Relaxed structures from a DFT study of Zr on Al's site next to interstitial N in AlN (P63mc)

They can include metastable forms, forms that only their symmetry keeps from distorting, and reference structures, such as a clean host or a free molecule. Many lattices were held, and may come from another functional. Learned potentials proposed many of the starting structures, and made any amorphous part.

A supercell with the defect (35 Al, 37 N and 1 Zr atoms, charge -2), relaxed in r2SCAN:
73
Lattice="-7.7678 -2.6908 -4.9789 7.7678 2.6908 -4.9789 4.6607 -8.0725 4.9789" pbc="T T T"
N -1.48 -0.934 -8.069
N 1.6 -0.899 -8.079
Al 0.061 -1.826 -7.543
Al -3.17 -1.656 -7.361
N 0.154 -1.875 -5.651
N 1.55 -4.501 -5.611
N 4.68 0.92 -5.581
N -1.512 -4.514 -5.54
N 4.572 -4.463 -5.546
N -3.228 -2.144 -5.482
N 3.128 -1.792 -5.544
Zr -1.616 -0.862 -5.117
Al 1.559 -6.283 -5.012
Al 4.663 -6.264 -4.964
Al 0.028 -3.623 -4.98
Al 3.055 -3.589 -4.965
Al 1.6 -0.88 -4.984
Al 6.242 1.796 -4.976
Al -3.125 -3.803 -4.896
Al 6.024 -3.478 -4.882
Al 4.647 -0.835 -4.939
N 1.529 -6.196 -3.171
N -4.662 -6.304 -3.075
N -1.516 -6.289 -3.054
N 4.635 -6.278 -3.076
N 7.777 -6.275 -3.124
N -0.014 -3.571 -3.079
N 3.089 -3.573 -3.068
N 1.545 -0.899 -3.079
N 7.772 -0.933 -3.096
N 4.643 -0.844 -3.054
N -3.104 -3.653 -3.017
N 6.136 -3.539 -3.007
N -1.557 -0.897 -2.995
Al 7.738 -4.474 -2.568
Al -3.076 -7.157 -2.453
Al 6.208 -7.161 -2.534
Al -4.659 -4.517 -2.46
Al 1.54 -4.479 -2.5
Al -3.136 -1.819 -2.5
Al 0.01 -1.798 -2.461
Al 3.119 -1.782 -2.472
Al 6.183 -1.753 -2.453
Al 9.32 -1.838 -2.526
Al 2.974 -7.184 -2.396
Al -1.539 -4.516 -2.447
Al 4.631 -4.499 -2.447
Al 0.095 -7.232 -2.34
N 1.519 -8.054 -1.319
N -1.548 -9.858 -0.591
N 6.279 -7.179 -0.631
N 1.524 -4.533 -0.612
N 7.788 -4.487 -0.65
N 10.889 -4.485 -0.597
N -1.603 -4.414 -0.562
N 4.72 -4.427 -0.553
N 3.077 -1.903 -0.582
N 0.03 -1.804 -0.577
N 3.352 -6.908 -0.516
N -0.312 -7.012 -0.441
Al 0.069 -8.877 -0.115
Al 1.498 -6.414 -0.128
Al 7.797 -6.262 -0.035
Al 3.084 -3.678 0.005
Al -0.001 -3.619 -0.005
Al 6.286 -3.593 0.031
Al 1.597 -0.889 -0.011
Al 4.842 -6.179 0.074
N 7.685 -6.293 1.808
N 1.553 -6.309 1.851
N 4.691 -6.253 1.958
Al 6.219 -7.172 2.504
Al 3.11 -7.147 2.487

A supercell with the defect (35 Al, 37 N and 1 Zr atoms, charge -2), relaxed in HSE06:
73
Lattice="-7.7678 -2.6908 -4.9789 7.7678 2.6908 -4.9789 4.6607 -8.0725 4.9789" pbc="T T T"
N -1.481 -0.934 -8.068
N 1.6 -0.899 -8.078
Al 0.061 -1.825 -7.542
Al -3.169 -1.657 -7.361
N 1.549 -4.501 -5.61
N 0.147 -1.871 -5.647
N 4.681 0.921 -5.583
N -1.512 -4.515 -5.539
N 4.571 -4.463 -5.546
N -3.222 -2.142 -5.48
N 3.127 -1.792 -5.543
Zr -1.619 -0.86 -5.119
Al 1.56 -6.284 -5.012
Al 4.664 -6.264 -4.964
Al 0.027 -3.622 -4.98
Al 3.055 -3.589 -4.964
Al 1.6 -0.879 -4.984
Al 6.242 1.796 -4.976
Al -3.125 -3.803 -4.897
Al 6.025 -3.478 -4.883
Al 4.646 -0.834 -4.94
N 1.53 -6.198 -3.169
N -4.662 -6.305 -3.074
N -1.517 -6.289 -3.054
N 4.635 -6.277 -3.076
N 7.777 -6.275 -3.124
N -0.014 -3.571 -3.078
N 3.089 -3.574 -3.068
N 1.545 -0.899 -3.079
N 7.772 -0.932 -3.095
N 4.642 -0.845 -3.054
N -3.104 -3.653 -3.016
N 6.136 -3.539 -3.006
N -1.557 -0.897 -3.005
Al 7.738 -4.474 -2.569
Al -3.075 -7.156 -2.453
Al 6.208 -7.16 -2.534
Al -4.659 -4.517 -2.459
Al 1.54 -4.48 -2.5
Al -3.136 -1.819 -2.503
Al 0.01 -1.798 -2.462
Al 3.119 -1.782 -2.472
Al 6.182 -1.752 -2.453
Al 9.319 -1.838 -2.526
Al 2.976 -7.184 -2.395
Al -1.539 -4.517 -2.447
Al 4.631 -4.499 -2.447
Al 0.095 -7.232 -2.339
N 1.52 -8.055 -1.314
N 7.788 -4.487 -0.65
N -1.548 -9.858 -0.59
N 6.28 -7.178 -0.63
N 1.524 -4.534 -0.611
N 10.889 -4.486 -0.598
N -1.604 -4.413 -0.561
N 4.72 -4.426 -0.553
N 3.077 -1.904 -0.581
N 0.029 -1.804 -0.577
N 3.353 -6.914 -0.513
N -0.312 -7.012 -0.442
Al 0.069 -8.877 -0.115
Al 1.498 -6.413 -0.128
Al 7.799 -6.261 -0.035
Al 3.084 -3.679 0.005
Al -0.002 -3.619 -0.006
Al 6.287 -3.594 0.031
Al 1.597 -0.889 -0.011
Al 4.842 -6.179 0.074
N 7.687 -6.293 1.81
N 1.553 -6.309 1.851
N 4.692 -6.253 1.958
Al 6.22 -7.172 2.504
Al 3.11 -7.147 2.484

A supercell with the defect (35 Al, 37 N and 1 Zr atoms, charge -2), relaxed in PBEsol:
73
Lattice="-7.7678 -2.6908 -4.9789 7.7678 2.6908 -4.9789 4.6607 -8.0725 4.9789" pbc="T T T"
N -1.484 -0.931 -8.067
N 1.601 -0.899 -8.078
Al 0.06 -1.825 -7.543
Al -3.168 -1.659 -7.362
N 1.548 -4.501 -5.613
N 0.151 -1.873 -5.649
N 4.684 0.923 -5.587
N -1.51 -4.516 -5.539
N 4.568 -4.464 -5.545
N -3.22 -2.142 -5.477
N 3.128 -1.792 -5.54
Zr -1.612 -0.865 -5.117
Al 1.56 -6.285 -5.017
Al 4.664 -6.263 -4.966
Al 0.026 -3.622 -4.978
Al 3.05 -3.588 -4.963
Al 1.598 -0.877 -4.982
Al 6.243 1.797 -4.978
Al -3.122 -3.81 -4.893
Al 6.015 -3.472 -4.879
Al 4.644 -0.83 -4.94
N 1.527 -6.2 -3.172
N -4.661 -6.305 -3.073
N -1.513 -6.291 -3.054
N 4.629 -6.281 -3.075
N 7.774 -6.276 -3.128
N -0.014 -3.571 -3.077
N 3.088 -3.573 -3.066
N 1.546 -0.897 -3.077
N 7.77 -0.933 -3.095
N 4.642 -0.837 -3.052
N -3.104 -3.655 -3.013
N 6.131 -3.538 -3.002
N -1.557 -0.898 -3.006
Al 7.735 -4.473 -2.576
Al -3.075 -7.155 -2.452
Al 6.206 -7.162 -2.538
Al -4.661 -4.518 -2.456
Al 1.539 -4.482 -2.498
Al -3.136 -1.819 -2.51
Al 0.01 -1.797 -2.464
Al 3.12 -1.781 -2.472
Al 9.318 -1.838 -2.528
Al 6.181 -1.749 -2.452
Al 2.978 -7.183 -2.397
Al -1.537 -4.517 -2.445
Al 4.627 -4.502 -2.445
Al 0.09 -7.229 -2.341
N 1.519 -8.055 -1.311
N 7.789 -4.487 -0.658
N -1.545 -9.857 -0.586
N 6.283 -7.179 -0.636
N 1.523 -4.538 -0.608
N 10.891 -4.486 -0.601
N -1.605 -4.41 -0.561
N 4.721 -4.428 -0.551
N 3.078 -1.906 -0.581
N 0.031 -1.803 -0.577
N 3.353 -6.916 -0.51
N -0.316 -7.01 -0.438
Al 0.071 -8.876 -0.114
Al 1.498 -6.416 -0.125
Al 7.801 -6.26 -0.041
Al 3.083 -3.683 0.005
Al -0.001 -3.618 -0.006
Al 6.29 -3.596 0.029
Al 1.599 -0.889 -0.012
Al 4.851 -6.182 0.078
N 1.553 -6.309 1.847
N 7.687 -6.289 1.806
N 4.693 -6.253 1.962
Al 6.223 -7.172 2.508
Al 3.11 -7.147 2.479

A supercell with the defect (35 Al, 37 N and 1 Zr atoms, charge -2), relaxed in RPBE:
73
Lattice="-7.7678 -2.6908 -4.9789 7.7678 2.6908 -4.9789 4.6607 -8.0725 4.9789" pbc="T T T"
N -1.482 -0.933 -8.071
N 1.602 -0.899 -8.078
Al 0.061 -1.825 -7.545
Al -3.169 -1.66 -7.364
N 0.156 -1.875 -5.65
N 1.549 -4.502 -5.613
N 4.683 0.923 -5.586
N -1.509 -4.515 -5.539
N 4.568 -4.464 -5.545
N -3.226 -2.147 -5.476
N 3.129 -1.793 -5.54
Zr -1.612 -0.865 -5.113
Al 1.56 -6.285 -5.019
Al 4.664 -6.263 -4.966
Al 0.028 -3.622 -4.978
Al 3.05 -3.589 -4.962
Al 1.6 -0.877 -4.982
Al 6.244 1.797 -4.98
Al -3.124 -3.813 -4.892
Al 6.013 -3.47 -4.878
Al 4.644 -0.83 -4.939
N 1.526 -6.199 -3.174
N -4.662 -6.305 -3.074
N -1.513 -6.291 -3.054
N 4.629 -6.28 -3.076
N 7.774 -6.276 -3.127
N -0.014 -3.57 -3.077
N 3.088 -3.574 -3.065
N 1.546 -0.897 -3.078
N 7.77 -0.934 -3.095
N 4.642 -0.838 -3.052
N -3.104 -3.655 -3.012
N 6.131 -3.537 -3.001
N -1.557 -0.898 -2.997
Al 7.734 -4.473 -2.578
Al -3.075 -7.155 -2.452
Al 6.206 -7.161 -2.539
Al -4.661 -4.519 -2.456
Al 1.538 -4.482 -2.498
Al -3.138 -1.82 -2.508
Al 0.012 -1.797 -2.461
Al 3.12 -1.781 -2.472
Al 9.319 -1.838 -2.528
Al 6.181 -1.748 -2.452
Al 2.979 -7.182 -2.399
Al -1.537 -4.517 -2.445
Al 4.627 -4.503 -2.445
Al 0.088 -7.228 -2.342
N 1.519 -8.054 -1.313
N 7.789 -4.487 -0.659
N -1.546 -9.857 -0.585
N 6.282 -7.18 -0.636
N 1.522 -4.537 -0.608
N 10.891 -4.486 -0.6
N -1.605 -4.409 -0.561
N 4.722 -4.426 -0.55
N 3.077 -1.908 -0.582
N 0.033 -1.804 -0.575
N 3.355 -6.909 -0.51
N -0.319 -7.009 -0.436
Al 0.069 -8.877 -0.114
Al 1.497 -6.415 -0.126
Al 7.801 -6.259 -0.042
Al 3.083 -3.684 0.005
Al -0.001 -3.618 -0.006
Al 6.292 -3.595 0.029
Al 1.6 -0.889 -0.012
Al 4.853 -6.179 0.08
N 1.553 -6.309 1.847
N 7.685 -6.289 1.804
N 4.693 -6.253 1.963
Al 6.223 -7.172 2.508
Al 3.11 -7.146 2.481
